{"compound": "tetragonal Cu3 Mg4 Rh1", "space_group": "P4/mmm", "method": "r2SCAN", "Rh 4d contribution to N(E_F) in states per eV per Rh atom": 0.70, "Cu 3d contribution to N(E_F) in states per eV per Cu atom": 0.082}
{"compound": "trigonal Eu2 O2 S2 V1 Zn1", "space_group": "P3m1", "method": "r2SCAN", "Eu 5d contribution to N(E_F) in states per eV per Eu atom": 0.042, "Eu 4f contribution to N(E_F) in states per eV per Eu atom": 1.07, "Zn 3d contribution to N(E_F) in states per eV per Zn atom": 0.001, "V 3d contribution to N(E_F) in states per eV per V atom": 0.26, "O 2p contribution to N(E_F) in states per eV per O atom": 0.031, "S 3p contribution to N(E_F) in states per eV per S atom": 0.010}
{"compound": "tetragonal Ag2 Hf3", "space_group": "I4/mmm", "method": "r2SCAN", "Hf 5d contribution to N(E_F) in states per eV per Hf atom": 1.09, "Ag 4d contribution to N(E_F) in states per eV per Ag atom": 0.039}
{"compound": "TaPd12Ga3", "space_group": "P4/mmm", "method": "r2SCAN", "Ta 5d contribution to N(E_F) in states per eV per Ta atom": 0.36, "Pd 4d contribution to N(E_F) in states per eV per Pd atom": 0.53, "Ga 4s contribution to N(E_F) in states per eV per Ga atom": 0.14, "Ga 4p contribution to N(E_F) in states per eV per Ga atom": 0.17}